First-principles data

Crystal & Space group & Functional & Remark & Result & experiment \\
\hline
MgZn$_3$TeS$_2$Se & Amm2, orthorhombic & r²SCAN & doubtful & mean electronic dielectric constant ε$_∞$ 5.809; static refractive index n(0) averaged over directions 2.410 & - \\
Cs5CuSb2 & R-3m & r2SCAN+D3(BJ)-ATM & - & mean electronic dielectric constant ε$_∞$ 6.295; static refractive index n(0) averaged over directions 2.509 & - \\
B1 SrO & - & AM05 & - & mean electronic dielectric constant ε$_∞$ 3.842; static refractive index n(0) averaged over directions 1.960; birefringence (n$_e$ − n$_o$) 0.000 & electronic permittivity = 3.2 (rock-salt), refractive index = 1.87 (average index) \\
Mg3Ga2O6 & R3m & r2SCAN+D3(BJ)-ATM & - & mean electronic dielectric constant ε$_∞$ 3.324; static refractive index n(0) averaged over directions 1.823; birefringence (n$_e$ − n$_o$) -0.059 & - \\